NbMnAu2 [P4/mmm], neutral Au vacancy, 32-atom cell
functional: r2SCAN
mean density of states in a window of roughly ±0.4 eV centred on E_F: 0.582 states/eV per atom
cell spin magnetic moment: 0.000 Bohr magnetons
largest atomic spin magnetic moment: 4.101 Bohr magnetons

Ga3NiCo2 (10-10) surface [P-3m1], 7.0 Å thin film
functional: r2SCAN
remark: doubtful
surface energy: 1.73 J/m^2

Na5LaW4O16 [I41/a], Hg substituting for Na (6-fold site), 1 in 10
functional: r2SCAN
cell spin magnetic moment: 1 Bohr magnetons
largest atomic spin magnetic moment: 0.284 Bohr magnetons

Mg6Se2STe3 [P31m]
functional: PET-MAD-S 1.6 (machine-learned potential)
bulk elastic modulus: 42 GPa

MgC2 [P42/mnm], (110) surface, 13.9 Å film
functional: PBEsol
surface energy: 0.80 J/m^2

GeSi6C [Pmm2], neutral V_{C} defect, 32-atom host supercell, chemical potentials taken from the elemental phases
functional: HSE06
remark: doubtful: it includes the strain energy of another functional's geometry
formation energy: 0.83 eV

CuRu, (11-20) thin film, approx. thickness 8 Å, Co instead of the outermost Ru
functional: LDA
total magnetic moment per atom: 0.31 Bohr magnetons per atom

ordered Sn0.75Ge0.25Se (110) surface [P2/c], 10.5 Å thin film
functional: WC
electron affinity χ: 3.69 eV

RuHf2 (110) surface [P4/mmm], 4.5 Å thin film
functional: PBEsol
WF: 3.99 eV

BiAg3Te4 [C2/m], neutral Bi_{Ag} defect (site 2 of 2), 24-atom supercell
functional: LDA
mean density of states in a window of roughly ±0.4 eV centred on E_F: 0.403 states/eV per atom

β-arsenic tritelluride, 2D sheet, number of layers: 1
functional: r2SCAN+D3(BJ)
cleavage energy E_cl: 0.38 J/m^2

FrICl2 [R-3m]
functional: r2SCAN+D4
computed largest spacing between adjacent energy levels near the Fermi level: 2.540 eV
computed electronic gap between occupied and empty levels: 2.540 eV

NiAs-type nickel(II) telluride [P63/mmc]
functional: PBEsol
cell parameter a: 3.970 angstrom
c-axis lattice parameter: 5.180 angstrom
mass per unit volume: 8.749 g/cc
average nearest-neighbour interatomic distance: 2.611 angstrom
average distance between Ni and its 6 nearest neighbours: 2.619 angstrom
experiment: a = 3.96, c = 5.35 Å (NiAs type), density = 8.5 g/cm³ (NiAs type, X-ray density, X-ray powder diffraction)

Mg5Zn4Al4 [P-1], neutral Mg vacancy (4-fold site), 26-atom cell, from the pure elements
functional: SOGGA
remark: doubtful: it includes the strain energy of another functional's geometry
formation energy: 1.11 eV

HfIn2 [I41/amd]
functional: r2SCAN
cell parameter a: 4.389 angstrom
c-axis lattice parameter: 27.07 angstrom
mass per unit volume: 10.40 g/cc
average nearest-neighbour interatomic distance: 3.020 angstrom
separation of the closest pair of atoms: 2.984 angstrom

Sc4FeTe [C2/c], (001) surface, 5.1 Å film
functional: r2SCAN+rVV10
remark: doubtful: it includes the strain energy of another functional's geometry
surface energy: 1.29 J/m^2

MgScNi, (001) film, about 8 Å thick (on the ordered crystal's own axes), with Zn for the outermost Mg
functional: LDA
mean density of states in a window of roughly ±0.2 eV centred on E_F: 0.887 states/eV per atom

H2MnPCO6 [C2/m], Ge_{P} defect, 1 in every 4 substituted
functional: PBEsol
cell spin magnetic moment: 19 Bohr magnetons
largest atomic spin magnetic moment: 4.171 Bohr magnetons

Mn2Ga2Si [P-3m1], (10-10) surface, 10.4 Å film
functional: r2SCAN
WF: 4.36 eV

CuNi2Ru3 [C2]
functional: HSEsol
mean density of states in a window of roughly ±0.4 eV centred on E_F: 0.800 states/eV per atom

cobalt aluminide (11-20) surface [P3m1], 6.7 Å thin film
functional: HSE06
total magnetic moment per atom: 0.88 Bohr magnetons per atom

GaAl3InBP6 [Cm]
functional: HSE06
computed electronic band gap: 1.55 eV

FrSeO2F [P21/m]
functional: PBEsol
lowest zone-center optical phonon frequency (negative if imaginary): 25.14 cm⁻¹

FeLaSi2 [P21/m], neutral Fe_{Si} defect (3-fold site), 32-atom supercell
functional: PBEsol
mean density of states in a window of roughly ±0.4 eV centred on E_F: 0.671 states/eV per atom
electron spin polarization in an energy window around E_F: -4.33 %
cell spin magnetic moment: 1.975 Bohr magnetons
largest atomic spin magnetic moment: 1.904 Bohr magnetons